formula & case & functional & remark & result \\
\hline
OH-terminated amorphous HfO$_{2}$ (6.7 OH nm⁻²) & reaction Hf(NMe2)4 → HfC8H24N4(H)* (in which the surface's O-H bond parts, with what it took from the surface in brackets; Hf(NMe2)4 = tetrakis(dimethylamido)hafnium) at a full inhibitor layer of trichloro(propyl)silane (bound by Si(nPr)Cl3 + H* → SiC3H7Cl2* + HCl; 2.5 per nm²), 10 Pa gas pressure, 1.19 nm² cell & transition-state theory on rev-vdW-DF2//r2SCAN+rVV10 & not checked against measurements; one patch of a glass that a learned potential made; with estimated vibrations & E$_{a}$(from adsorbed state, 250 °C) in the Arrhenius rate law 0.47 eV; log10 of the surface reaction rate constant relative to the adsorbed state, k in s⁻¹, T = 250 °C 5.1; log10(r$_{fwd}$ / s⁻¹) per site at 250 °C, reverse reaction neglected -4.7 \\
methylated amorphous SiO$_{2}$ with 2.8 Si-CH$_{3}$/nm² and 1.4 OH/nm² (model of SiOCH) & reaction Ru(tmm)(CO)3 → Ru(tmm)(CO)2* + CO (Ru(tmm)(CO)3 = tricarbonyl(trimethylenemethane)ruthenium) at a full inhibitor layer of HCOOH (bound by HCOOH + OH* → CHO2* + H2O; 1.4 per nm²), 10 Pa gas pressure, 1.45 nm² cell & transition-state theory on HSE06-D3(BJ)//r2SCAN+rVV10 & not checked against measurements; an unconfirmed saddle; one patch of a glass that a learned potential made; the slab may have a lower form; with estimated vibrations & E$_{a}$(from adsorbed state, 250 °C) in the Arrhenius rate law 1.77 eV; log10 of the surface reaction rate constant relative to the adsorbed state, k in s⁻¹, T = 250 °C -3.9; lg(k$_{rev}$/s⁻¹), T = 250 °C 8.9; log10 of the reactive sticking probability at 250 °C -17.1 \\